Computed values

LDA predicts that CsK₂YNb₂O₈ (space group P-3m1) (remark: doubtful: it includes the strain energy of another functional's geometry) has an energy of formation of -2.94 eV per atom.

GGA-PBEsol gives ordered Sr₀.₅Ca₀.₅O (space group I4₁/amd) (+3% uniaxial strain along [110], other dimensions held) a static permittivity of 33.2.

GGA-PBEsol gives MgAl₂ZrO₆ (space group P-3m1) a volume of 10.6 Å³ per atom.

vdW-DF2 predicts that K₂CaHfS₄ (space group P2/m) (remark: without LO-TO splitting) has a top optical phonon of 298 cm⁻¹.

GGA-PBEsol gives ordered Sn₀.₅Si₀.₅O₂ (space group P-42₁m) a volume of 9.9 Å³ per atom.

r²SCAN gives IrSnTe₄ (space group P-1) a volume of 28.6 Å³ per atom.

GGA-PBEsol gives ordered Cd₀.₅Zn₀.₅SnTe₂ (space group C2/m) a volume of 27.7 Å³ per atom.

GGA-PBEsol predicts that RhCu2Al3 (space group Cmmm) has a lowest optical phonon at the zone centre (negative if imaginary) of 74.75 cm⁻¹, an electron-phonon coupling constant λ of 0.255 and an electrons' mean free path at 300 K of 18.52 nm.

mBEEF predicts that Rb₂AgCuTe₂ (space group P-6m2) has a hole mass (harmonic mean over directions) of 0.178 m_e.

HSE predicts that HgTlInSnI₄ (space group Cm) has an energy of formation of -0.56 eV per atom.

AK13 predicts that BePb₃S₂Te₂ (space group R3m) has a hole mass (harmonic mean over directions) of 0.863 m_e.

PET-OMAD-S (machine-learned potential) gives ZnSnSb2 (space group I-42d) (+2.4% biaxial strain in the (001) plane) a lowest optical phonon at the zone centre (negative if imaginary) of 43.07 cm⁻¹.